1. ScLiTe4 [#14], Bi dopant on a Te site (next to 1 Li, 2 Sc and 1 Te), substituted fraction x = 1/16: PBE (remark: doubtful: the moment doesn't fit the electron count, so bands are partly filled on this k-mesh) M_tot per cell 0.587 μ_B, maximum local spin moment 0.342 μ_B
2. AlGaCu2O4 [#164], neutral Al vacancy defect, simulation box of 32 atoms: PBEsol M_tot per cell 3.001 μ_B, maximum local spin moment 0.235 μ_B
3. ScSi2NbO8 [I-4m2], Fe substituting for Si (site 1 of 2), 1 in 6: r²SCAN M_tot per cell 4 μ_B, maximum local spin moment 3.198 μ_B
4. Ge3N4 [#220], C dopant on a N site, 12.5% C substitution: PBEsol (remark: doubtful: the moment doesn't fit the electron count, so bands are partly filled on this k-mesh) M_tot per cell 0.662 μ_B, maximum local spin moment 0.166 μ_B
5. TaLaO4 [#15], neutral interstitial Li atom, simulation box of 24 atoms: PBEsol (remark: doubtful: the moment doesn't fit the electron count, so bands are partly filled on this k-mesh) M_tot per cell 0.618 μ_B, maximum local spin moment 0.086 μ_B
6. AlNaI4 [#62], neutral I vacancy defect (site 1 of 3), simulation box of 24 atoms: PBEsol M_tot per cell 1.005 μ_B, maximum local spin moment 0.178 μ_B
7. MoPO5 [P4/n], neutral Mo vacancy, 28-atom cell: r²SCAN M_tot per cell 2 μ_B
8. TiZrBa2O6 [#99], As dopant on an O site (next to 1 Ti), substituted fraction x = 1/24: PBE M_tot per cell 1 μ_B, maximum local spin moment 0.621 μ_B